compound & space group & system & functional & result \\
\hline
ZrC (zirconium carbide) & Fm$\bar{3}$m, no. 225 & diffusion of interstitial Mg & r2SCAN & QTAIM (Bader) net atomic charge of Mg at the saddle point 1.53 e; local magnetic moment on Mg in the transition state 0 μB; transition-state relaxation volume 20.0 Å³; minimum Mg-C distance at the transition state 1.93 angstrom; minimum Mg-Zr distance at the transition state 2.22 angstrom \\
TiTaN2 & I41/amd & Mg migration by the interstitial mechanism, an ordered alloy & r2SCAN & Q$_{Bader}$(Mg), lowest-energy state 1.73 e; Mg magnetic moment in the lowest-energy configuration 0 μB; ground-state relaxation volume 22.3 Å³; minimum Mg-N distance in the ground state 2.13 angstrom \\